Computed values

Compound; Symmetry; Case; Method; Remark; E_surf [J/m²]; experimental value
B2 AlPt; -; (110) face, 6.6 Å thick; WC; doubtful: it includes the strain energy of another functional's geometry; 1.25; -
B2 rubidium bromide; -; (110) face, 11.5 Å thick; PBE+D4; doubtful: it includes the strain energy of another functional's geometry; 0.20; -
InGaAs2; P3m1; (11-20) surface, 6.2 Å film; PET-OMAD-S (machine-learned potential); -; 0.51; -
ordered GaSe0.5S0.5; Pmn21; (110) face, 10.4 Å thick; PET-OMat-S (machine-learned potential); -; 0.40; -
ZrGa2-type Al2Ti; -; (010) face, 12.1 Å thick; PBEsol; -; 1.74; -
low cristobalite (silica); -; (001) face, 12.4 Å thick; LDA; doubtful: it includes the strain energy of another functional's geometry; 2.14; SiO2 (amorphous): mean surface energy 0.27 J/m² (surface enthalpy)
Li-Cd-Pt-Sn compound LiCdPtSn; F-43m; (110) face, 9.2 Å thick; r2SCAN+rVV10; doubtful: it includes the strain energy of another functional's geometry; 0.93; -
SrZn2Sb2; P-3m1; (10-11) surface, 10.4 Å film; r2SCAN+D4; doubtful: it includes the strain energy of another functional's geometry; 0.71; -
β-tin nitride; -; (0001) face, 8.6 Å thick; LDA; doubtful: it includes the strain energy of another functional's geometry; 1.89; -
zinc-blende indium antimonide; F-43m; (110) face, 6.9 Å thick; PBEsol; -; 0.47; -
CoTiO3; R-3; (0001) surface, 14.0 Å film; rigid-ion Morse (force field); -; 0.98; -
Nb-Ni-Al compound NbNi2Al; Fm-3m; (110) face, 4.2 Å thick; r2SCAN; -; 2.07; -
SrPd2Ge2; I4/mmm; (100) surface, 8.7 Å film; PET-OMAD-S (machine-learned potential); -; 0.91; -
karrooite (magnesium dititanate); Cmcm; (001) face, 10.1 Å thick; PET-OMAD-S (machine-learned potential); -; 1.27; -
Zn3SSe2; Cmc21; (100) surface, 11.7 Å film; revPBE; doubtful: it includes the strain energy of another functional's geometry; 0.24; -
Na2S; Pnma; (001) surface, 12.5 Å film; MACE-MPA-0+D3(BJ) (machine-learned potential); -; 0.69; -